According to DD-PBE0 on HSE06 geometries, the F–C complex (F_i–C_Si) in c-Si (charge 0, spin 1/2, about Cs symmetry, nucleus: Si with 4 Si at 2.33 to 2.39 Å, 2.39 Å from the atom with the most spin, mean of 2 alike) (remark: this charge is never the stable one; probably depends on the cell's size) has a spin density integrated over the atom's Voronoi cell of 0.039 electrons. According to HSE06, interstitial Fe in monoclinic HfO2 (charge +3, spin 3/2, about Ci symmetry, nucleus: Hf with 7 O at 2.03 to 2.23 Å, 3.01 Å from the atom with the most spin, mean of 2 alike) has a spin density integrated over the atom's Voronoi cell of 0.000 electrons and an integrated d spin density inside the atomic PAW sphere of -0.001 electrons. At the HSE06 level, a silicon–carbon divacancy (Va_Si–Va_C) in β-CSi (3C polytype, charge -1, spin 1/2, about Cs symmetry, nucleus: Si with 4 C at 1.83 to 1.91 Å, 1.83 Å from the atom with the most spin) shows a spin density integrated over the atom's Voronoi cell of 0.006 electrons, an integrated s spin density inside the atomic PAW sphere of -0.003 electrons, an integrated p spin density inside the atomic PAW sphere of -0.008 electrons and an integrated d spin density inside the atomic PAW sphere of 0.010 electrons.